* hydroxylated α-Al2O3(0001), with 15.3 bridging OH per nm², I atom (bonded to Hf; accepting 2 H bonds from O; one of 4 alike) of intact adsorbed HfI4, coverage 0.73 per nm²: r²SCAN+rVV10 bond length I-Hf 2.91 Å, shortest hydrogen-bond length from H to its acceptor (accepted from O) 2.62 Å, height above the adsorbate-free surface's top heavy atom 3.0 Å
* pristine molybdenum (110) substrate, I atom (bonded to Hf, and to Mo of the surface) of intact adsorbed HfI4, coverage 0.89 × 10¹⁴ cm⁻²: r²SCAN+rVV10 (remark: partly dissociated, with a bond stretched by over 18%) bond length I-Hf 2.86 Å, bond length I-Mo (to the surface) 2.87 Å, height above the adsorbate-free surface's top heavy atom 3.0 Å
* SiO2(101) (α-cristobalite, single SiOH: 4.9 nm⁻²), I atom (in HfI3; bonded to Hf; accepting an H bond from O; one of 3 alike) of the adsorbed product of the step O-H* + HfI4 → O-HfI3* + HI, coverage 0.61 × 10¹⁴ cm⁻²: r²SCAN+rVV10 (remark: the product may have lower forms) bond length I-Hf 2.77 Å, hydrogen-bond length from H to its acceptor (accepted from O) 2.60 Å, height above the adsorbate-free surface's top heavy atom 1.7 Å